We ran r2SCAN+rVV10//rev-vdW-DF2 on RhCl(CO)₂(ads) → RhCl(CO)(ads) + CO(ads) on Si-covered Rh(211), initial Si coverage 3.7 atoms nm⁻² (A = 1.07 nm²) (remark: the same calculation in rev-vdW-DF2 missed its lab check on clean surfaces' barriers; a bond is so stretched that an adsorbate may be little more than its pieces; a ligand is bound by another atom than usual; an adsorbed state may be short-lived; it may split as it lands; the slab's lower magnetic state isn't used) and found that its activation barrier from the adsorbed reactant is 0.06 eV.
We ran rev-vdW-DF2//r2SCAN+rVV10 on the reaction Zr* + 4 F* + Hdmae(g) → Zr vacancy + ZrF3(dmae)(g) + HF(g) (dmae = 2-dimethylaminoethoxide) at a top Zr atom (originally bonded to 6 F; already out on the surface, 6.4 Å from its lattice site) on fluorinated monoclinic ZrO2(-111), with 18.0 F per nm² (in a rebuilt form of the surface, 1.33 nm² cell) (remark: r2SCAN+rVV10 missed its lab check on which materials etch; the surface has many rebuilt forms, and lower ones may exist; the surface is metastable, as it has a lower form) and found that its overall reaction energy per atom removed is 1.81 eV.
We ran r2SCAN+rVV10 + transition-state theory with a kT/h prefactor on a Si dangling bond (backed by one Ge, one O and one Si) near the interface of HfO₂/SiO₂ on Si₀.₅Ge₀.₅(001) strained to Si (0.4 Å into the Si0.5Ge0.5 from interface 4, the lower (001) face of Si0.5Ge0.5 against SiO2, total charge 0, reaction: Si-H + H′2 → Si-H′ + HH′) (remark: one path at one site in one model; the products have a lower arrangement; the same calculation in HSE06 missed its lab check) and found that its log10 of the zero-point-corrected reverse rate per second (at 125 °C) is -7.2 and its log10 of the zero-point-corrected reverse rate per second (at 400 °C) is 1.3.
We ran RPBE on a 2-atom Sn cluster on θ-TaN(0001), with a full layer of NH in the places of the next N (unreacted with the surface) (remark: the same calculation in r2SCAN+rVV10 missed its lab check; an idealized termination) and found that its energy of the heaped or upright form less the flat-lying form is 0.05 eV.
When Ni_i at the ⟨c⟩ screw threading dislocation core in aluminum nitride AlN in P6₃mc (screw dislocation, b = [0001], line parallel to b, lowest-energy core configuration found, 1 defect per 10.0 Å of dislocation length) is calculated with HSE06 on r2SCAN geometries (remark: the same calculation in r2SCAN missed its lab check in Si), the binding energy to the dislocation (positive if they attract, Fermi level 1.8 eV above the valence band) is 4.98 eV and the binding energy to the dislocation (positive if they attract, Fermi level 3.94 eV above the valence band) is 6.14 eV.
When a Zn atom (bonded to 3 O; to 4 O without the defect; 3.70 Å from the defect) at interstitial H (charge -1; as a hydroxyl; nearest metals Zn at 2.5 Å, Zn at 2.5 Å, Zn at 2.8 Å, Zn at 2.9 Å and Ga at 3.0 Å) in amorphous gallium zinc oxide with an atomic Ga:Zn ratio of 1:5 is calculated with HSE06 on r2SCAN geometries (remark: such values missed their lab check; a learned potential made the glass; metals trap two of the electrons, and in HSE06 such forms are almost never as stable as charge +1; includes a lasting rearrangement of the glass; the sign means little, as η is near 1), the quadrupole coupling C_Q of ⁶⁷Zn is 19.6 MHz.
We ran r²SCAN on P substituting for Ni at the coincidence interface of NiAl(110) with N-terminated wurtzite AlN(000-1) (substituting for Ni 1.7 Å from the interface plane, one solute atom per 0.93 nm², matched at 8:11 surface cells, rotated by 12.4°, AlN strained by 3.7% and -2.7%) (remark: not checked against measurements; an idealized interface, with no sites tried inside the AlN; the solute relaxes over 1 Å off that site) and found that its segregation energy from a substitutional site in bulk NiAl (negative if bound) is -2.29 eV.
When the reaction Ti(CH3)2Cp2* → Ti(CH3)2(Cp)* + (Cp)* on Si-terminated TiSi(210) (axes b < c < a) is calculated with harmonic transition-state theory on RPBE//rev-vdW-DF2 (remark: DFT didn't follow the whole path; the saddle is mainly another motion than the bond's breaking), the log10 of the backward rate constant in s⁻¹ (300 °C, per site at unit coverages) is -3.0 and the log10 of the reaction probability per collision from the gas (300 °C) is -20.0.
When thermal ALD of NiAl on Al/Ni-terminated NiAl(110) from NiCl2, then Al(CH3)2Cl, then H2 (doses: 10 Pa for 2 s then 100 Pa for 10 s then 100 Pa for 10 s, with 5 s purges) is calculated with a mean-field microkinetic model on r2SCAN+rVV10//rev-vdW-DF2 (worse than guessing on published processes) (remark: this model missed its lab check; growth may be false or begin too cold, as the functionals may put it too far downhill; growth from the precursor alone may be false; self-limited growth, off the film's composition), the net Ni growth per cycle (200 °C) is 4.2 atoms/nm².
When gaseous Co(cyclo[C(CHCH3)CHCHCHCH])(EtCp) is calculated with PBE0-D3(BJ)//ωB97X-D3(BJ), the energy of the singlet relative to the triplet is 39.9 kJ/mol.
When a boron–lithium defect pair (B_Ga–Li_Ga) in alpha-GaN (net spin moment: 0 μB for charge 0, 1 μB for charge -1) is calculated with HSE06 (remark: the same atoms are lower as another defect), the mass-weighted displacement ΔQ between the charge states (0/-1) is 4.74 amu^½ Å and the largest displacement of an atom between the charge states (0/-1) is 0.64 Å.
We ran rev-vdW-DF2 on AlH(CH₃)₂F on the Al/Ru-terminated (110) surface of RuAl (remark: this method missed its lab check) and found that its formation energy (against Al(s), CH4(g), HF(g) and H2(g)) is -1.89 eV.
We ran r2SCAN+rVV10 on the reaction Ge-Se + H2O → Ge-OH + H-Se of one molecule with one Ge-Se bond in a-GeSe₂ (site selected as typical, Ge–Se distance 2.39 Å, first shell of 4 Se for the attacked Ge and 2 Ge for the leaving Se, Ge–Se–Ge = 78°) (remark: not checked against measurements; a learned potential made the glass) and found that its energy of the molecule beside the bond before it reacts (relative to the free gas and the empty glass) is -0.40 eV.
We ran HSE06 on interstitially incorporated C close to where the Al₂O₃ film meets the 4H-SiC(0001) substrate (4.0 Å from interface 2 on the amorphous Al₂O₃ side, C face (0001̄) of 4H-SiC, q = +2: 1 Al + 2 O bonds, q = -4: 5 Al bonds) (remark: one site in one model; a metastable level; the glass itself may hold the carrier; includes a wider rearrangement of the stack; not converged with the cell's size; its depth differs with its charge; this method missed its lab check; includes rebonding) and found that its vertical level above valence band of 4H-SiC (charge -3 to -2) is 0.53 eV, its relaxation energy after the vertical transition (charge -3 to -2) is 1.78 eV and its mass-weighted displacement ΔQ between the charge states (-2/-3) is 10.2 amu^½ Å.
We ran r2SCAN+rVV10 on a surface Ge atom (bonded to O, Ge and 2 Si; 2.8 Å below the adsorbate-free surface's top heavy atom) beside reacted F2 (split into 2 × F (on Si)) on Si0.5Ge0.5(100), with OH on each dimer's Si and H on its Ge, on alternate sides of the row (coverage 0.82 per nm²) (remark: one random arrangement of the alloy; other products may be lower) and found that its bond length Ge-O is 1.84 Å, its bond length Ge-Ge is 2.41 Å, its shortest bond length Ge-Si is 2.41 Å and its longest bond length Ge-Si is 2.47 Å.
We ran RPBE on an ordered substitutional alloy with Ge occupying 1/16 of the W sites in W in Im3̄m (charge-neutral W₁₅Ge cell with Pm-3m symmetry) and found that its mean lattice constant a (of the host's cell) is 3.190 Å.
When acid hydrolysis of the Si–O bond in the low-k organosilicate cluster model Si(CH₃)₂(OH)-OH by aqueous H₃O⁺ (plus 3 explicit H2O, etchant conc. 1 M, proceeding associatively) is calculated with r2SCAN-D4/SMD//B3LYP-D4 (remark: this method missed its lab check; the change with temperature is unreliable; probably too high, as the hydronium must stay beside the bond), the log10 of the Eyring rate per bond in s⁻¹ (80 °C, 1 mol/L of etchant) is 0.2 and the log10 of the Eyring rate per bond in s⁻¹ (160 °C, 1 mol/L of etchant) is 0.8.
When Sb-site-doped InSb (F-43m) with 4.5×10²⁰ P atoms per cm³ (3.12% of that sublattice) (periodic dopant array, charge state q = 0, cell fixed to the undoped r2SCAN+rVV10 lattice, no SOC) is calculated with LAK on r2SCAN geometries (remark: not checked against measurements), the number of free carriers per dopant in the host's bands is 0.00.
When a gold–indium defect pair (Au_Si–In_Si) in c-Si (charge -1, spin 1/2, about Cs symmetry, nucleus: Au with 3 Si at 2.35 to 2.39 Å and 1 In at 2.74 Å, part of the defect, 2.38 Å from the atom with the most spin) is calculated with PBEsol on HSE06 geometries (remark: transition-metal guests' couplings missed their lab check; the orbital term is left out, and may be large), the isotropic ¹⁹⁷Au hyperfine coupling a is -12.5 MHz and the axial ¹⁹⁷Au hyperfine coupling b (A∥ = a + 2b) is 14.7 MHz.
We ran PBEsol ΔSCF on r2SCAN+rVV10 geometries on a surface O atom (bonded to H and 3 Zn; level with the adsorbate-free surface's top heavy atom) beside reacted hexafluoroacetylacetone (enol) (split into C5HF6O2 (on Zn) and H (on O)) on bare (101̄0) facet of hexagonal wurtzite ZnO (coverage 0.75 × 10¹⁴ cm⁻²) (remark: its lab check passed, but had no case like this; other products may be lower) and found that its core-level O 1s binding energy (from the vacuum level of the adsorbate-free surface, calibrated to one measured line) is 537.67 eV and its core-level O 1s binding-energy shift (relative to the substrate's own line) is 2.06 eV.
When a chlorine–magnesium defect pair (Cl_C–Mg_Si) in 4H-SiC in P6₃mc (4H polytype, charge 0, spin 1/2, on the hexagonal site of C and the quasi-cubic site of Si, about C1 symmetry, nucleus: Si with 4 C at 1.88 to 1.89 Å and 1 Si at 2.61 Å, 2.61 Å from the atom with the most spin) is calculated with DD-PBE0 on HSE06 geometries (remark: the isotropic part lacks core polarization), the isotropic ²⁹Si hyperfine coupling a is -30.7 MHz and the axial ²⁹Si hyperfine coupling b (A∥ = a + 2b) is -1.41 MHz.
When interstitial H near the interface of amorphous Al2O3 on amorphous SiO2 (2.6 Å into the amorphous Al2O3 from interface 1, bonded to 1 O at charge +1, bonded to 2 Al at charge -1, Fermi level at the VBM of amorphous Al2O3, against H2 molecules) is calculated with r²SCAN (remark: one site in one model; its depth differs with its charge; not checked against measurements), the formation energy (charge -1) is 3.15 eV.
When the band of the Mo-Cl stretch of Cl bonded to Mo (one mode per cell) at the reacting site after the step MoOCl4 → MoOCl3* + Cl* on adsorbate-free Ir(111) (simulation cell of 1.0 nm²) is calculated with r2SCAN+rVV10 (remark: not checked against measurements; the product may have lower forms), the infrared intensity (per cell, field normal to the surface) is 24 km/mol.
We ran LC-ωPBE-D3(BJ)/SMD//B3LYP-D4 on the aqueous oxidation of the Ge-Ge bond of GeH(GeH3)2-GeH3 (a cluster model of germanium) by H2O2 with HF (3 further explicit waters, etchant at 1 mol/L, its parts already together, one-step oxidation) (remark: this method missed its lab check; B3LYP-D4 and ωB97M-V disagree, so the saddle may be misplaced; ωB97M-V's barriers for Ge and SiGe are far above those from measured etch rates) and found that its Gibbs energy barrier at 25 °C (largest rise from the reactants or any minimum reached first) is 185.6 kJ/mol and its log10 of the Eyring rate per bond in s⁻¹ (25 °C, 1 mol/L of preassociated etchant) is -19.7.
When Co(CH2CHCH2)(CO)3 adsorbed on Co(0001) is calculated with rev-vdW-DF2 (remark: this method missed its lab check on binding energies; a ligand is bound by another atom than usual), the harmonic free energy of adsorption at 10 Pa (200 °C) is -1.26 eV, the harmonic free energy of adsorption at 10 Pa (300 °C) is -0.96 eV and the harmonic free energy of adsorption at 10 Pa (400 °C) is -0.66 eV.
When the reaction Ge-Ge + NH3 → Ge-NH2 + H-Ge of one molecule with one Ge-Ge bond in amorphous GeSe (at one 2.64 Å bond picked as typical, with the attacked Ge bonded to 2 Se and 1 Ge, and the leaving Ge to 2 Se and 2 Ge at angles of 109°, 111° and 131° to the bond) is calculated with r2SCAN+rVV10 (remark: this method missed its lab check on reaction energies; a learned potential made the glass; other bonds change too; includes a lasting rearrangement of the glass), the reaction energy (from the free gas and the empty glass, negative if favourable) is 1.93 eV.
When the recoil ejection of Cl from the surface of copper (110) (clean starting surface, added chlorine coverage 11.2 nm⁻²) (PKA: outermost Cl with 2 Cl–Cu bonds to the surface, direction: outward normal, cell: 0.72 nm², temperature: 0 K) is calculated with PBEsol on r2SCAN geometries (remark: the same calculation in r2SCAN missed its lab check on differences between elements' cohesive energies), the frozen-atom removal energy (to take neutral Cl far away with every atom frozen) is 3.77 eV.
We ran r²SCAN on C on N's site next to P on Si's site in Si2N2O in Cmc21 (charge +1, C1 symmetry, atom: the defect's C, with 1 P and 2 Si as neighbours) and found that its on-site force constant (stiffest axis, with all other atoms held) is 39.8 eV/Å², its on-site force constant (middle axis, with all other atoms held) is 33.1 eV/Å² and its on-site force constant (softest axis, with all other atoms held) is 8.77 eV/Å².
When the band of the twist of CH2 bonded to C and N (mixed with the rock of CH3 bonded to C; wag of CH2 bonded to C and N; 6 modes per cell) at the reacting site after the step O-H* + Hf(NEt2)4 → O-Hf(NEt2)3* + HNEt2 on hydroxylated α-cristobalite SiO₂(101) (single silanols, 4.9 OH/nm²) (simulation cell of 1.6 nm²) is calculated with PBEsol (remark: not checked against measurements; the product may have lower forms; rough, from few k-points), the infrared intensity (per cell, summed over both in-plane directions) is 37 km/mol.
We ran RPBE//rev-vdW-DF2 on HI* → H* + I* on Si-terminated tetragonal WSi₂(112) with 14.5 preadsorbed O atoms per nm² (A = 1.24 nm²) (remark: the surface itself rearranges; the layer rearranges into a lower form than its reference; the layer has a lower arrangement that the search missed; the barrier may be too high, as the path starts above the reactants' lowest state; the layer rearranges into a higher form than its reference, and a lower one may exist; may include a further rebuilding of the surface) and found that its reverse activation barrier from the separately adsorbed products is 2.86 eV.
We ran RPBE on r2SCAN+rVV10 geometries on a shorted capacitor of polar (Pca21) ZrO2 (001) between Pd(111) electrodes (8 cation planes thick, fcc Pd strained to fit the film, abrupt single-domain model, polarization counted from cubic fluorite) (remark: not checked against measurements; the electrode is strained by up to 5.9%) and found that its out-of-plane electric field in the film (negative if it opposes the polarization) is 3.7 MV/cm.
When an N atom (bonded to 2 Si at 1.73 Å and 1 Ga at 1.94 Å; 2.6 Å from the defect's centre; 1.2 Å into the amorphous Si3N4 from the interface at the Ga face (0001) of GaN) at an N vacancy (charge 0; spin moment 1 μB; 3.4 Å into the amorphous Si3N4 from the interface at the Ga face (0001) of GaN) in a stack of Si₃N₄/GaN system (polar GaN orientations) is calculated with r2SCAN ΔSCF on HSE06 geometries (remark: atoms' shifts narrowly missed their lab check; one small model of the interface; the mean of any spin-split line; includes this model's interface dipole), the core-level N 1s binding-energy shift (relative to the mean line inside the GaN without the defect) is -0.32 eV.